Computed values

With r2SCAN+rVV10, we obtain for a surface O atom (bonded to H and Si, and to B of the adsorbate; donating an H bond to O; 0.1 Å below the adsorbate-free surface's top heavy atom) beside intact adsorbed BF3 on Si(100)-(2×1) slab with one OH at the same end of every dimer in a row and one H at the opposite end (coverage = 0.85/nm2) a r(O-H) of 0.98 Å, a r(O-Si) of 1.75 Å, an interatomic distance of the O-B bond (substrate to adsorbate) of 1.60 Å and a donated H-bond length (H···O) of 2.09 Å.